r2SCAN+rVV10 run on monoclinic K4Sr2TiP4 (Cc) finished: electric field gradient (EFG) Vzz at titanium nuclei = -1.03 ×10²¹ V/m², Ti quadrupolar asymmetry parameter ηQ = 0.21, magnitude of CQ(Ti) = 6.13 MHz, highest zero-field quadrupole resonance frequency of the Ti nuclei = 1.31 MHz
r2SCAN+U run on monoclinic Li2Cr2PaO7 (Cm) finished: hole effective mass along the b axis = 0.68 m_0, hole effective mass along the a axis = 4.7 m_0
r²SCAN run on tetragonal Zr2SnSb3 (P-4m2), 119Sn Mössbauer spectrum finished: δ(Sn) relative to CaSnO3 or SnO2 = 2.00 mm/s, QS(Sn) = 2.18 mm/s, electric field gradient (EFG) Vzz at tin nuclei = -26.3 ×10²¹ V/m², Sn quadrupolar asymmetry parameter ηQ = 0.00
r²SCAN run on tetragonal W5MoCr4 (P4/mmm) finished: magnetic moment at the Mo site = 0.06 μB
r²SCAN run on monoclinic RbSb2O4(PO4) (C2/c) finished: VB1–VB2 splitting = 0.00 eV
r²SCAN run on trigonal Ca2Ni4GeSi (P-3m1) finished: electric field gradient (EFG) Vzz at calcium nuclei = -3.77 ×10²¹ V/m², Ca quadrupolar asymmetry parameter ηQ = 0.00, magnitude of CQ(Ca) = 3.72 MHz, highest zero-field quadrupole resonance frequency of the Ca nuclei = 0.796 MHz, electric field gradient (EFG) Vzz at germanium nuclei = 14.6 ×10²¹ V/m², Ge quadrupolar asymmetry parameter ηQ = 0.00
r²SCAN run on HfZr3Sb2P2 (P3m1) (remark: metallic, and in good metals electrons carry most of the heat) finished: ratio of bulk modulus to shear modulus = 1.67, P-wave velocity VP = 5.44 km/s, vt = 3.14 km/s, average acoustic velocity = 3.48 km/s, Debye temperature = 375 K, minimum lattice thermal conductivity κ_min = 0.85 W/mK
r²SCAN run on tetragonal SrScPd2 (P4/mmm) finished: C_abs/V of a small sphere in water (400–700 nm) = 31 μm²/μm³, C_abs/V of a small sphere in water (700–1350 nm) = 6.5 μm²/μm³
r²SCAN run on hexagonal Hf3Al (P6_3/mmc) finished: atomic volume = 20.3 Å³ per atom
r²SCAN run on SrCuO2(O2) (P-1) finished: effective electron mass at 32° to the c direction = 1.7 m_0, electron m* at 30° relative to the a axis = 2.3 m_0
r2SCAN+rVV10 run on orthorhombic HgC10N2H8Br2 (Cmmm) finished: band gap pressure coefficient = -166 meV/GPa, calculated volume deformation potential of the band gap aV = 2.80 eV, calculated V(∂Eg^dir/∂V) = 1.16 eV, B = 16.8 GPa
r2SCAN+rVV10 shifted to the HSE06 gap run on rhombohedral Y2SiI2 (R-3m) finished: index of refraction at 589 nm for light polarized perpendicular to the c-axis = 1.86, refractive index at 589 nm for light polarized along c = 3.30